First-principles data

* CsCaSb in P4/nmm, temperature: 1200: PET-MAD linear thermal expansivity α averaged over 300–1200 K in MD with a foundation potential 23.5 ×10⁻⁶ K⁻¹, α_max − α_min among the a, b and c axes (300 K to 1200 K, uMLIP-MD) 2.8 ×10⁻⁶ K⁻¹